Calculated properties

reaction Al(Me-amd)(CH3)2* → Al(Me-amd)(CH3)* + CH3* on Ru(0001), Me-amd: N,N'-dimethylacetamidinate by RPBE//rev-vdW-DF2 -> TS energy vs. gas-phase reactant 0.08 eV
MoOCl₄* → MoCl₄* + O* on Mo(110) already carrying 8.0 × 10¹⁴ Cl adatoms/cm², surface cell area 1.12 nm² by RPBE//rev-vdW-DF2 (remark: the layer rearranges into a higher form than its reference, and a lower one may exist; any barrier to entering the layer is left out) -> TS energy vs. gas-phase reactant 0.88 eV